Computed values

- nickel orthosilicate (Ni2SiO4) (Pnma): r2SCAN+U formation energy -2.05 eV per atom; vs measured: formation enthalpy -329.4 kcal/mol (298 K, from 800-1100 C equilibria, heat capacity assumed equal to Fe2SiO4, CO/CO2 equilibrium)
- GaOsO4 (I41md): r2SCAN formation energy -1.50 eV per atom
- Al8CdGa7Sb16 (P1): PBEsol formation energy -0.10 eV per atom
- pucherite (bismuth vanadate): r2SCAN+rVV10 formation energy -2.16 eV per atom